DFT results

stannite Cu₂FeS₄Sn (100), film 10.8 angstroms in thickness by DFT (r2SCAN) (remark: not the ground state) -> average DOS within approximately ±0.2 eV of the Fermi level 0.350 states/eV per atom, DOS spin polarization near EF 54.56 %, highest spin moment of any atom 3.419 Bohr magnetons
Nb₅Te in Cmmm, neutral Te vacancy (VTe), 24-atom host supercell by HSE12s -> average DOS within approximately ±0.4 eV of the Fermi level 0.753 states/eV per atom
Bi₄Ce₃Pt₃ in I-43d by M11 -> theoretical largest Eg near the Fermi energy 5.376 eV, theoretical ε(lowest unoccupied) − ε(highest occupied) 5.376 eV [lab value: band gap 0.01 eV (single crystal, transport gap, twice the activation energy, fitted above about 50 K, resistivity and Hall effect)]
AsCsH (010) in C2/m, film 8.5 angstroms in thickness by DFT (PBEsol) -> electron affinity 2.48 eV
GaMgNiRu (110) in F-43m, film 4.2 angstroms in thickness by hybrid DFT (HSE06) -> average DOS within approximately ±0.2 eV of the Fermi level 0.615 states/eV per atom
Fe₅Si₃ in P6₃/mcm by DFT (LDA) -> average DOS within approximately ±0.4 eV of the Fermi level 0.964 states/eV per atom, DOS spin polarization near EF -40.39 %, highest spin moment of any atom 1.731 Bohr magnetons [lab value: ordered moment 1.55 μB (D8_8 (Mn5Si3 type), for Fe, 0 K, 6g site)]
Cl₃Gd₂ in C2/m by CAM-B3LYP (remark: doubtful) -> theoretical largest Eg near the Fermi energy 3.158 eV, theoretical ε(lowest unoccupied) − ε(highest occupied) 3.158 eV [lab value: band gap 0.85 eV (from slope of log resistivity vs 1/T, resistivity versus temperature)]
AlCaGa₂Pd₄ in R-3m, neutral Pd vacancy (VPd) (14-fold site), 32-atom host supercell by DFT (r2SCAN) -> average DOS within approximately ±0.4 eV of the Fermi level 0.347 states/eV per atom
BaCu₂Rh in R-3m by PET-OMAD-S (machine-learned potential) -> E_f -0.03 eV/atom
Pb₆S₅Te (110) in P2/m, film 11.0 angstroms in thickness by DFT (r2SCAN) -> electron affinity 3.91 eV
Cu3Au-type MnPt₃, Bi substitutional on Mn (BiMn), 1/8 substitution by hybrid DFT (HSE06) (remark: doubtful: it includes the strain energy of another functional's geometry) -> substitutional energy 1.63 eV
Hf₂LaNaO₆ in Imm2, Sb substitutional on Hf (SbHf), 1/8 substitution by DFT (LDA) (remark: doubtful: it includes the strain energy of another functional's geometry) -> substitutional energy 7.67 eV
PbS₂ (001) in Pa-3, film 10.3 angstroms in thickness by DFT (r2SCAN) -> electron affinity 3.17 eV
Pt₂SSe₅Sn in P3m1, neutral antisite Se on the Pt sublattice (SePt) (next to 6 Se), relative to the pure elements, supercell of 36 atoms by r2SCAN+rVV10 -> ΔEf 1.96 eV
SrRh2As2 in P21/c, (100) surface, 8.4 Å film by DFT (PBEsol) -> workfunction 4.05 eV
CSi₄Sn₃ in Pmm2 by HLE17 -> average DOS within approximately ±0.4 eV of the Fermi level 0.134 states/eV per atom
Ni₂O₄Si spinel, Sn substitutional on Ni (SnNi), 1/8 substitution by hybrid DFT (HSE06) -> theoretical largest Eg near the Fermi energy 1.552 eV, theoretical ε(lowest unoccupied) − ε(highest occupied) 1.384 eV, net spin magnetization integrated over the cell 14 Bohr magnetons, highest spin moment of any atom 1.728 Bohr magnetons
Cl₆Fr₂InLi in Fm-3m, neutral Fr vacancy (VFr), 30-atom host supercell by DFT (r2SCAN) -> average outward movement of the atoms coordinating the defect site 0.009 Å, max. displacement of host atoms 0.182 Å
Ag₅Cu₄ (101) in I4/mmm, film 11.3 angstroms in thickness by BEEF-vdW -> average DOS within approximately ±0.2 eV of the Fermi level 0.294 states/eV per atom
BrCl₅Cs₂KMo in I4mm by DFT (LDA) (remark: doubtful: it includes the strain energy of another functional's geometry) -> ΔH_mix relative to Cs₂KMoBr₆ (Fm-3m) and Cs₂KMoCl₆ (Fm-3m) 1.654 meV per atom
HfO₆Pt₂ in P-31m by HISS -> theoretical minimum direct energy gap 4.381 eV
RhPt2Sn4 in C2/m by DFT (PBEsol) -> average DOS within approximately ±0.4 eV of the Fermi level 0.359 states/eV per atom
D022 Al₃Ti in I4/mmm, Li substitutional on Al (LiAl) (site 1 of 2), 1/27 substitution by DFT (PBEsol) -> average DOS within approximately ±0.4 eV of the Fermi level 0.526 states/eV per atom
TeO2 in C2/c, Fe substituting for Te, 1 in 8 by r2SCAN+rVV10 -> net spin magnetization integrated over the cell 4 Bohr magnetons, highest spin moment of any atom 3.164 Bohr magnetons